Calculated properties

With DFT-LDA, we obtain for SnRb2H5F in I4mm an electron effective mass of 0.49 m_e. Calculations on NiPt2Fe3Mn2 in Pmm2 with DFT (PBEsol) (remark: not the ground state; doubtful: it relaxed to a cell whose proportions differ from the given one's by over 8%) yield a mean atomic volume of 12.5 Å^3/atom.